Computed values

| Formula | Space group | System | Method | Remark | Substitutional energy [eV] |
|---|---|---|---|---|---|
| Zr3AlC2 MAX phase | - | Zn incorporated on the Al sublattice, 1 out of 6 | HSE | - | 0.82 |
| rhombohedral Mg2Cd2S3Te | R3m | Bi incorporated on the Te sublattice, 1 out of 4 | SOGGA | - | 2.13 |
| Zr2TiIr2In3 | Amm2 | Nb substituting for Zr, 1 in 6 | HSE | - | 1.27 |
| rhombohedral Pt2Sn3 | R-3c | Bi incorporated on the Sn sublattice, 1 out of 18 | OFR2 | doubtful: it includes the strain energy of another functional's geometry | 0.42 |
| Ca6Pd5 | C2/m | Cu substituting for Pd (site 1 of 3), 1 in 15 | GGA-PBEsol | - | 1.27 |
| Mg2AgGa8 | Cmmm | Al substituting for Ga (site 3 of 3), 1 in 24 | SOGGA | doubtful: it includes the strain energy of another functional's geometry | 0.12 |
| orthorhombic Mg2CuGa8 | Cmmm | Si incorporated on the Ga sublattice (site 1 of 3), 1 out of 24 | r²SCAN | - | 0.72 |
| orthorhombic Mo3NiB3 | Cmcm | Cr incorporated on the Mo sublattice (15-fold site), 1 out of 18 | SevenNet-l3i5 (machine-learned potential) | - | 0.55 |